First-principles data

* Al2LiNaO4 (space group #166), superlattice, 1/1 stacking: PET-MAD-S 1.6 (machine-learned potential) mean lattice thermal conductivity at 300 K 18.18 W/(m K), lattice thermal conductivity across the c axis at 300 K 24.19 W/(m K), lattice thermal conductivity along the c axis at 300 K 6.165 W/(m K), mean lattice thermal conductivity at 300 K with a single isotope of each element 18.49 W/(m K)